Simulation summary

Cu5FeAg10 (I4mm), pair in the far arrangement
functional: DFT (LDA)
remark: doubtful: it includes the strain energy of another functional's geometry
pairwise interaction energy ΔE_int (positive = repulsive): 0.240 eV

In3Si3PTe8 (C2/m), pair in the far arrangement
functional: rVV10
pairwise interaction energy ΔE_int (positive = repulsive): -0.073 eV

Pb19Sn2S15Se6 (P1), dopants close together
functional: DFT-r2SCAN
remark: doubtful: it includes the strain energy of another functional's geometry
pairwise interaction energy ΔE_int (positive = repulsive): -0.047 eV

Rh8AgW3 (P-1), middle one of the dopant pairs
functional: rev-vdW-DF2
remark: doubtful: it includes the strain energy of another functional's geometry
pairwise interaction energy ΔE_int (positive = repulsive): -0.094 eV